DFT results

Calculations on La4In3Sn in Pmm2, no. 25 with r²SCAN yield a log moment slope with log volume of -0.22 and a hydrostatic bulk modulus of 51.1 GPa.
With r²SCAN, we obtain for Sc3CuSe in Cmcm, no. 63 a bulk modulus of 78 GPa.
With r²SCAN, we obtain for Ca2NiN2 in I4/mmm a gap slope with pressure of -14.1 meV/GPa, a computed gap slope with log volume of 1.29 eV, a computed least direct gap slope with log volume of 1.08 eV, a log moment slope with log volume of 0.13 and a hydrostatic bulk modulus of 91.5 GPa.
Calculations on K2MgHf2Se6 in C2/m, no. 12 with r²SCAN+SOC yield a valence spin splitting of 0.00 meV, a valence spin splitting coefficient α of 0.00 eV Å, a conduction spin splitting of 0.00 meV and a conduction spin splitting coefficient α of 0.00 eV Å.